Calculated properties

According to r²SCAN on HSE06 geometries, the (Mg_Si + Fᵢ) complex in 4H-SiC (4H polytype, charge +1, spin 1, on the quasi-cubic site of Si, about Cs symmetry, nucleus: C with 4 Si at 1.88 to 1.90 Å, 2.82 Å from the atom with the most spin, mean of 2 alike) (remark: in a test radical the isotropic part was over 25% off the all-electron value) has an isotropic ¹³C hyperfine coupling a of 8.39 MHz and an axial ¹³C hyperfine coupling b (A∥ = a + 2b) of 3.55 MHz. According to PBEsol on HSE06 geometries, Zr on C's site in C (Fd-3m) (charge -1, spin 1/2, about D2d symmetry, nucleus: C with 4 C at 1.48 to 1.57 Å, 2.61 Å from the atom with the most spin, mean of 8 alike) has an isotropic ¹³C hyperfine coupling a of 57.2 MHz, an axial ¹³C hyperfine coupling b (A∥ = a + 2b) of 0.81 MHz and a net spin on the atom (in its Voronoi cell) of 0.015 electrons.